Computed values

Within mBEEF, BeZn4S5 (space group I-4m2) is found to have an average electron effective mass of 0.26 m0.

the strontium calcium gallium phosphide SrCa$_{5}$Ga$_{4}$P$_{8}$ (space group C2, #5) was studied in DFT-LDA, where its average electron effective mass equals 0.37 m0.

HfSn$_{3}$S$_{5}$Se$_{3}$ (space group Pm, #6) was studied in r2SCAN+D3(BJ), where its average electron effective mass equals 0.48 m0.

Within r2SCAN+D3(BJ), Bi$_{2}$Sb$_{4}$STe$_{8}$ (space group Cm, #8) is found to have an average electron effective mass of 0.13 m0.

ordered In$_{0.25}$Ga$_{0.75}$Se (space group P2/m, #10) was studied in r2SCAN-L, where its average electron effective mass equals 0.15 m0.

Within DFT (r2SCAN), Zn5S4Se (space group I-4) is found to have an average electron effective mass of 0.18 m0.

the thallium gold iodide TlAuI$_{6}$ (space group C2/m, #12) was studied in DFT (r2SCAN), where its average electron effective mass equals 0.32 m0.

Within HSE06+D3(BJ), a 2D sheet of Bi$_{2}$Sb$_{2}$S$_{3}$Te$_{3}$ (space group Pm, #6) (2 layers) is found to have an average electron effective mass of 0.14 m0.

Within DFT (r2SCAN), Mg$_{3}$SnSTe$_{2}$Se (space group Cm, #8) is found to have an average electron effective mass of 0.33 m0.

the potassium rubidium rhenium bromide KRbReBr$_{6}$ (space group F$\bar{4}$3m, #216) was studied in DFT (r2SCAN) (remark: not the ground state; doubtful), where its average electron effective mass equals 1.40 m0.

A sheet of SnO2 (space group P-3m1) (1 layer) was studied in rev-vdW-DF2, where its average electron effective mass equals 0.35 m0.

Within SG4, Ga2NbPO8 (space group P-4) is found to have an average electron effective mass of 1.62 m0.